compound, symmetry, method, net moment [μB/atom]
LiCoWCl6, P2, r2SCAN+U, 0.00
SrAlAsS, P3m1, HSE, 0.00